Compound  Symmetry  Method  Electron band mass [mₑ]
Rb$_{2}$P$_{2}$SO$_{5}$  Imm2  mTASK  1.93